Simulation summary

FeIrBr6 [P-31c] by r²SCAN+U+rVV10 → E_hull 0.0 meV/atom, density 5.68 g/cm³, E_form (SOC) -0.523 eV/atom